Simulation summary

Compound & Symmetry & Case & Method & Result & experiment \\
\hline
Sb$_{2}$S$_{7}$ & P$\bar{1}$ & - & PBE0 & calculated smallest direct gap 2.733 eV & - \\
CsZnP & P-6m2 & -2.4% uniaxial strain along [1-100] & r2SCAN & calculated smallest direct gap 1.061 eV & - \\
Li$_{2}$TiN$_{2}$ & P$\bar{3}$m1 & - & mTASK & calculated smallest direct gap 2.218 eV & - \\
C$_{14}$H$_{18}$Ag$_{2}$Cl$_{4}$N$_{2}$ & C2/m & - & r2SCAN & calculated smallest direct gap 0.745 eV & - \\
RaPtCl$_{6}$ & R$\bar{3}$m & - & PBEsol & calculated smallest direct gap 1.505 eV & - \\
SrCaSnO$_{4}$ & Cmcm & - & HLE16 & calculated smallest direct gap 3.296 eV & - \\
SrPbZn₂O₂S₂ & P3m1, trigonal & +2.4% axial strain along [112̄0] at fixed cross-section & GLLB-SC & calculated smallest direct gap 4.006 eV & - \\
SiC (silicon carbide) & P3m1 & - & MN12-SX & calculated smallest direct gap 4.005 eV; hole mass (harmonic mean over directions) 0.540 m_e & SiC (6H, P63mc): hole mass = 1 m_e; SiC (cubic, F-43m): smallest direct gap = 6.0 eV (300 K) \\